First-principles data

1. IrSi (space group Pnma), one He atom captured by the Ir monovacancy: r²SCAN (remark: not checked against measurements) log10 of the vacancies per host atom needed to trap half of the He (100 °C) -26.8, log10 of the vacancies per host atom needed to trap half of the He (400 °C) -15.2, log10 of the vacancies per host atom needed to trap half of the He (800 °C) -9.8
2. TiAl3 (space group I4/mmm), one He atom captured by the Ti monovacancy: r²SCAN (remark: not checked against measurements) log10 of the vacancies per host atom needed to trap half of the He (100 °C) -34.9, log10 of the vacancies per host atom needed to trap half of the He (400 °C) -19.6, log10 of the vacancies per host atom needed to trap half of the He (800 °C) -12.5